Simulation summary

DFT (r2SCAN) predicts that K2O3Pb (Cmc2_1) has a bulk modulus of 45 GPa.

DFT (r2SCAN) predicts that CoSb2Zr6 (P-62m) has a bulk modulus of 122 GPa.

r2SCAN+rVV10 predicts that AsDy2S (010) (Pmmn) has a work function of 2.90 eV.

DFT (PBEsol) gives the (130) surface of Ta4N5 (I4/m) a work function of 3.32 eV.